Calculated properties

Task: estimate the HSE06 on r2SCAN geometries result for an O atom (neighbours Ga at 1.83 Å (which has 4 O), In at 2.04 Å (5 O), In at 2.12 Å (5 O); 2.56 Å from the defect) at interstitial H (charge -1; as H on metal; nearest metals Ga at 1.7 Å, In at 1.9 Å, Ga at 3.1 Å, Ga at 3.2 Å and In at 3.2 Å) in amorphous indium-gallium oxide (1:2 In:Ga) (remark: such values missed their lab check; a learned potential made the glass; usually not the lowest form at this charge; includes a lasting rearrangement of the glass).
Answer: ¹⁷O QCC (C_Q) 5.69 MHz and electric field gradient asymmetry parameter 0.33

Q: What does r²SCAN give for interstitial H (charge +1) in amorphous phase of In-Ga-Zn-O with 5:1:6 cation stoichiometry (remark: not checked against measurements; a learned potential made the glass; with the core hole its sign may differ; some sites aren't minima in HSE06; some sites include a lasting rearrangement of the glass)?
A: The initial-state O 1s ΔBE scatter (1σ) among 30 sites, each averaged over O within 4 Å of the defect excluding hydroxyl O, relative to the same atoms without the defect is 0.07 eV.

Q: What does LAK on r2SCAN geometries give for an In atom (neighbours O at 2.11, 2.13, 2.19 and 2.23 Å; nearest metal Ga at 3.12 Å; 2.22 Å from the defect) with the most spin in its sphere at an O vacancy with one H 3.1 Å away (charge 0; as H on metal; the missing O was bonded to 1 In, 1 Ga and 2 Zn; the metals nearest to the vacant site are Zn at 1.9 Å, In at 2.2 Å, In at 2.4 Å, Ga at 2.7 Å and Ga at 3.4 Å) in amorphous In-Ga-Zn oxide (In:Ga:Zn = 4:2:3) (remark: a learned potential made the glass; it may ionize in a larger cell; this form is never the stable one in HSE06)?
A: The s-projected atomic spin population (PAW sphere) is 0.111 electrons, the α minus β p-electron population in the atom's PAW sphere is 0.064 electrons and the spin-up minus spin-down d occupation in the atom's PAW sphere is 0.003 electrons.

Q: What does r²SCAN give for an O atom (bonded to 2 In, 1 Ga and 1 Zn; 3.65 Å from the defect) at an O vacancy (charge +2; the missing O was bonded to 2 In and 1 Ga; nearest metals In at 2.5 Å, Ga at 2.6 Å, In at 2.6 Å, In at 3.2 Å and In at 3.5 Å) in amorphous In-Ga-Zn oxide (In:Ga:Zn = 4:1:1) (remark: not checked against measurements; a learned potential made the glass; without the cell's charged background, about 0.2 eV higher per unit of positive charge; with the core hole its sign may differ)?
A: The O 1s BE shift (initial state only) vs. mean O BE of the defect-free film is 0.27 eV and the initial-state O 1s core-level shift (CLS) from the same atom's binding energy in the pristine structure is 0.10 eV.

Q: What does rev-vdW-DF2//r2SCAN+rVV10 give for the reaction C2H2(g) → C2H2* (addition to dangling bonds; one C atom bonds to each site) at two top atoms that face each other across a trough (bare Si and bare Si) on hydrogen-passivated silicon (110) surface outside the reaction site (surface supercell of 1.25 nm²) (remark: not checked against measurements; its electronic state is in doubt)?
A: The pre-reaction adsorption energy, negative when bound is -0.15 eV.

Q: What does rev-vdW-DF2 + harmonic transition-state theory give for diffusion of subsurface N toward the Si-terminated PtSi(011) surface (b < a < c convention, N at 1.3 atoms/nm², hopping from its ground-state site 2.37 to 4.73 Å deep to that within 2.37 Å) (remark: not checked against measurements)?
A: The base-10 logarithm of the rate constant in s⁻¹ at 200 °C is 3.6, the base-10 logarithm of the rate constant in s⁻¹ at 300 °C is 5.3 and the base-10 logarithm of the rate constant in s⁻¹ at 400 °C is 6.5.

Q: What does r2SCAN+rVV10//rev-vdW-DF2 give for CH$_3$CHCH$_2$ adsorbed on Ti$_5$Si$_3$(0001) exposing both Si and Ti atoms (remark: the same calculation in rev-vdW-DF2 missed its lab check; run without spin, with rev-vdW-DF2's change with spin added; the program warned about an electronic state)?
A: The adsorption energy (negative values indicate binding) is -2.01 eV and the formation energy referenced to gas-phase CH$_4$ and H$_2$ is 1.16 eV.

Task: estimate the HISS result for the V-on-Si substitutional center near the interface of SiO$_2$ with the polar basal planes of 4H-SiC (1.3 Å into the 4H-SiC from interface 2, the C face, (000-1), of 4H-SiC against SiO2, at a site bonded to 4 C, Fermi level at the VBM of 4H-SiC, against bcc V and Si) (remark: one site in one model; a hybrid's energy for a metal is a doubtful reference; not checked against measurements).
Answer: ΔE$_f$, charge state +1 0.58 eV, ΔE$_f$, charge state 0 1.46 eV and ΔE$_f$, charge state -1 3.68 eV

Q: What does CCSD(T)//ωB97X-D3(BJ) give for the gas-phase silylation reaction SnCl$_2$ + SiHCl$_3$ → Sn(SiCl$_3$)Cl + HCl (remark: not checked against measurements)?
A: The 298 K reaction enthalpy is 126.1 kJ mol⁻¹.

Task: estimate the r²SCAN result for interstitial B in the coincidence interface of NiSi$_2$(111), terminated by Si, with TiN(111), terminated by N (Γ = 1/0.88 atoms/nm², 7:12 interface supercell, twisted by 10.9°, TiN lattice strained -2.8% and -2.8%) (remark: this method missed its lab check; an idealized interface, with no sites tried inside the TiN; the conductor would break within itself first; the fracture surfaces are metastable).
Answer: free-surface minus interface segregation energy per solute atom (Rice-Wang, negative = embrittling), with the solute on the TiN fracture surface -2.45 eV and change in ideal work of separation per unit area on solute segregation, solute remaining on the TiN surface -0.45 J/m^2

Task: estimate the PBEsol on HSE06 geometries result for an Ag-for-Al substitution in AlN (aluminum nitride) (charge 0, spin 1, about C1 symmetry, nucleus: Ag with 4 N at 2.12 to 2.17 Å, part of the defect, 2.17 Å from the atom with the most spin).
Answer: spin density integrated over the atom's Voronoi cell 0.468 electrons

Task: estimate the PBEsol ΔSCF on r2SCAN+rVV10 geometries result for a Ti atom (bonded to 4 O) of intact adsorbed Ti(OiPr)4 on bare Ru(0001) slab (0.63 nm⁻² coverage) (remark: not checked against measurements; less sure for a transition metal in a compound).
Answer: core-level Ti 2p3/2 binding-energy shift (relative to Ti bonded to 4 O in gaseous Ti(OiPr)4, after adding the adsorbate-free surface's work function) -1.01 eV

Q: What does r2SCAN+rVV10 give for the anatase polymorph of TiO$_2$ with 1 Pb and 2 Ta incorporated substitutionally at Ti sites for every 16 formula units (energetically preferred among sampled configurations, mechanically free, P1 structure) (remark: not checked against measurements)?
A: The oxygen character of the valence-band-edge states is 0.64, the lead character of the valence-band-edge states is 0.26, the titanium character of the valence-band-edge states is 0.08 and the Ti-projected weight of the conduction band edge is 0.94.

Task: estimate the HSE06 result for the Hf–Hf complex (Hf$_{\mathrm{Si}}$–Hf$_{\mathrm{Si}}$) in α-quartz silica (charge -1, spin 1/2, about C1 symmetry, nucleus: Hf with 4 O at 1.95 to 1.98 Å, part of the defect and with the most spin) (remark: hardly checked against measurements for such a metal; the orbital term is left out, and may be large; the isotropic part lacks core polarization).
Answer: isotropic hyperfine coupling constant of ¹⁷⁷Hf 364 MHz and ¹⁷⁷Hf anisotropic hyperfine parameter b (A∥ = a + 2b) 12.0 MHz

Task: estimate the PBEsol ΔSCF on r2SCAN+rVV10 geometries result for a surface Zn atom (bonded to 3 O, and to C of the adsorbate; 1.2 Å below the adsorbate-free surface's top heavy atom) beside intact adsorbed acetylacetone (enol) on hydroxylated wurtzite ZnO(0001) (5.6 bridging OH/nm²) (0.92 nm⁻² coverage) (remark: the slab has an unscreened polarization field; the slab's own field lowers the top's lines by roughly 0.2 eV against the substrate's; its calibration, in a metal, may not carry over; at best metastable, as a reacted form is lower; a bond of the surface opens).
Answer: Zn 2p3/2 binding energy (referenced to the vacuum level of the adsorbate-free surface, calibrated to one measured line) 1024.35 eV

Task: estimate the r²SCAN result for Ga-doped polar orthorhombic Hf$_{0.25}$Zr$_{0.75}$O$_2$ (Pca2₁) with Ga on 12.5% of cation sites and charge-compensating vacancies on 3.12% of O sites (stress-free, single Zr$_{21}$Hf$_7$Ga$_4$O$_{62}$ special quasirandom structure, lowest-barrier path found without constraints for polarization reversal in 32 formula units) (remark: not checked against measurements; the polar phase is strongly distorted).
Answer: barrier height for polarization switching 75.1 meV per formula unit